- tetragonal AgCu$_2$MnS$_4$ (space group I$\bar{4}$2m): r2SCAN + SOC MAE density -0.037 MJ/m³, MCA energy -0.035 meV per magnetic atom
- tetragonal MnAg$_2$Au (space group I4/mmm): r2SCAN + SOC MAE density 0.33 MJ/m³, MCA energy 0.14 meV per magnetic atom
- trigonal Ta$_3$CrAl$_2$C$_2$ (space group P3m1): r2SCAN + SOC MAE density -0.76 MJ/m³, MCA energy -0.53 meV per magnetic atom
- tetragonal V$_2$FeCoIr$_2$Al$_2$ (space group P$\bar{4}$m2): r2SCAN + SOC MAE density -0.73 MJ/m³, MCA energy -0.12 meV per magnetic atom
- tetragonal Cr$_2$Ni$_9$Ge (space group P4/mmm): r2SCAN + SOC MAE density 0.17 MJ/m³, MCA energy 0.069 meV per magnetic atom, magnetocrystalline anisotropy field μ₀H_A 0.85 T, magnetic hardness parameter 0.93, upper limit of the energy product 49 kJ/m³
- NiMn2Te6 (space group P-31m): r2SCAN + SOC MAE density 2.59 MJ/m³, MCA energy 1.8 meV per magnetic atom, magnetocrystalline anisotropy field μ₀H_A 19 T, magnetic hardness parameter 5.35, upper limit of the energy product 23 kJ/m³
- monoclinic CoRuS$_4$ (space group P2$_1$/c): r2SCAN + SOC MAE density 0.087 MJ/m³, MCA energy 0.048 meV per magnetic atom
- orthorhombic V$_5$Ru$_6$Zn (space group Cmmm): r2SCAN + SOC MAE density 0.022 MJ/m³, MCA energy 0.0072 meV per magnetic atom